First-principles data

| Crystal | Space group | Case | Method | Remark | Result |
|---|---|---|---|---|---|
| orthorhombic NbRhCo2Ni2 | Imm2, orthorhombic | - | PBEsol+SOC | - | net spin moment 0.6 Bohr magnetons per atom |
| monoclinic SrCa5O6 | C2/m, monoclinic | - | DFT (r2SCAN) | - | wavenumber of the lowest-lying optical phonon at the Brillouin zone centre (negative if imaginary) 153.5 cm^-1; average lattice thermal conductivity at room temperature 8.867 W/mK; mean κ_lat of the monoisotopic crystal at room temperature 8.962 W/mK |
| tetragonal Ba2LiCu | P4/mmm, tetragonal | - | hybrid DFT (HSE06) | - | computed VBM–CBM gap 0.0 eV |
| MgHf2Ti | P4/mmm | - | hybrid DFT (HSE06) | - | wavenumber of the lowest-lying optical phonon at the Brillouin zone centre (negative if imaginary) 79.75 cm^-1 |
| TaW2Mo | Immm | - | DFT (r2SCAN) | - | cell parameter a 3.188 Å; b lattice parameter 4.495 Å; unit cell dimension c 9.075 Å; mass per unit volume 16.46 g cm⁻³; avg. NN distance r_NN 2.745 Å; shortest Ta–neighbor distance in the first coordination shell 2.756 Å |
| tetragonal IrPd3 | I4/mmm, tetragonal | - | SOGGA | - | heat of formation 0.1 eV per atom |
| TmLa2O4I | P4/mmm | - | hybrid DFT (HSE06) | - | V/N 20 Å³ per atom |
| orthorhombic TaTiCN | Pmm2, orthorhombic | - | DFT (r2SCAN) | - | heat of formation -0.8 eV per atom |
| tetragonal YPd6Sb | P4/mmm, tetragonal | - | hybrid DFT (HSE06) | - | V/N 17 Å³ per atom |
| Al5Sn | Cmmm | - | hybrid DFT (HSE06) | - | heat of formation 0.1 eV per atom |
| tetragonal MgMoPd6 | P4/mmm, tetragonal | - | PET-OMAD-S (machine-learned potential) | - | incompressibility 178 GPa |
| monoclinic Li2In2S3Se | C2, monoclinic | - | MS0 | - | CBM effective mass 0.32 m0 |
| ZrHfZn | I4mm | - | DFT (PBEsol) | - | c13 98.62 GPa; c33 134.0 GPa; c44 85.34 GPa; ν (Hill average) 0.312; polycrystalline longitudinal sound velocity 4.296 km s⁻¹; polycrystalline shear wave velocity 2.243 km s⁻¹ |
| tetragonal Sc3Ni2Zn | P4/mmm, tetragonal | lattice fixed to that of Sc3Pd2Zn | hybrid DFT (HSE06) | - | density of states within about 0.2 eV of the Fermi energy 0.470 states/eV per atom |
| monoclinic Mg3Zn3S2Te2Se2 | Cm, monoclinic | - | PET-MAD-S 1.6 (machine-learned potential) | - | VRH shear modulus G 21.62 GPa; VRH-averaged elastic modulus E 56.76 GPa; highest zone-center phonon frequency of the computed cell 362.0 cm^-1; E_mix (ref. Mg3Zn3S2Te4 and Mg3Zn3S2Se4, both Cm) 26.46 meV atom⁻¹; ν (Hill average) 0.312; polycrystalline longitudinal sound velocity 4.407 km s⁻¹ |
| tetragonal Al4PAs2Sb | P-4m2, tetragonal | lattice fixed to that of Ga4PAs2Sb | DFT (PBEsol) | without LO-TO splitting | highest phonon wavenumber at q = 0 (without LO–TO splitting) 413 cm^-1 |